Simulation summary

monoclinic zirconium oxide (No. 14), substitutional Ir impurity at the Zr site, charge +1, spin 1, about C1 symmetry, nucleus: Zr with 7 O at 2.04 to 2.39 Å, 3.37 Å from the atom with the most spin by DD-PBE0 on HSE06 geometries (remark: not checked against measurements; the ground state is unsure) → ⁹¹Zr quadrupole coupling constant C_Q -29.0 MHz
ordered Hf0.5Zr0.5O2 (No. 7), substitutional Al impurity at the Zr site adjacent to a substitutional Ga impurity at the Hf site, polar orthorhombic phase, Hf and Zr in alternate (001) planes, charge -1, spin 1/2, about C1 symmetry, nucleus: Zr with 7 O at 2.01 to 2.42 Å, 2.42 Å from the atom with the most spin by PBEsol on HSE06 geometries (remark: this charge is never the stable one) → ⁹¹Zr quadrupole coupling constant C_Q -33.0 MHz, spin density integrated over the atom's Voronoi cell -0.009 electrons